Calculated properties

At the PET-OMat-S (machine-learned potential) level, Be (P63/mmc) shows a Voigt–Reuss–Hill shear modulus of 127.0 GPa, a Hill Young's modulus EH of 281.6 GPa, an elastic constant C11 of 269.9 GPa, an elastic constant C12 of 65.91 GPa, an elastic constant C13 of 18.89 GPa and an elastic constant C33 of 333.9 GPa. In experiments on it, the shear modulus is 147 GPa (isotropic), the Young's modulus is 290 GPa (hcp), the C11 is 292.3 GPa (single crystal, 298 K, adiabatic), the C12 is 26.7 GPa (single crystal, 298 K, adiabatic), the C13 is 14 GPa (hcp, single crystal, 298 K) and the C33 is 336.4 GPa (single crystal, 298 K, adiabatic).